Computed values

* gaseous tricarbonyl(1,3-cyclohexadiene)ruthenium (Ru(chd)(CO)3), Ru atom (bonded to 7 C), isolated molecule: r2SCAN+rVV10 shortest Ru–C bond length 1.91 angstrom, length of the longest ruthenium–carbon bond 2.22 angstrom
* pristine RuAl (110) facet, Ru atom (bonded to 7 C, and to 2 Al of the surface) of intact adsorbed tricarbonyl(1,3-cyclohexadiene)ruthenium, θ = 1.00 nm⁻²: r2SCAN+rVV10 shortest Ru–C bond length 2.05 angstrom, length of the longest ruthenium–carbon bond 2.35 angstrom, minimum Ru–Al bond distance to the substrate 2.64 angstrom, maximum Ru–Al bond distance to the substrate 2.67 angstrom, z coordinate relative to the highest non-hydrogen atom of the slab without adsorbate 2.1 angstrom
* β-Si3N4(0001) with 6.0 NH2 and 6.0 NH per nm², Ru atom (in C8H10O2Ru; bonded to 6 C, and to N of the surface) of the adsorbed product of the step Ru(dmbd)(CO)3 → Ru(dmbd)(CO)2* + CO (dmbd = 2,3-dimethylbutadiene), coverage 0.67 per nm²: r2SCAN+rVV10 (remark: the product may have lower forms) shortest Ru–C bond length 1.86 angstrom, length of the longest ruthenium–carbon bond 2.23 angstrom, distance from adsorbate Ru to the bonded surface N atom 2.30 angstrom, z coordinate relative to the highest non-hydrogen atom of the slab without adsorbate 2.2 angstrom
* bare Mo(110), Ru atom (bonded to 8 C, and to Mo of the surface) of intact adsorbed RuCpEt(CO)2, coverage 0.89 per nm²: r2SCAN+rVV10 shortest Ru–C bond length 2.05 angstrom, length of the longest ruthenium–carbon bond 2.30 angstrom, distance from adsorbate Ru to the bonded surface Mo atom 2.73 angstrom, z coordinate relative to the highest non-hydrogen atom of the slab without adsorbate 2.4 angstrom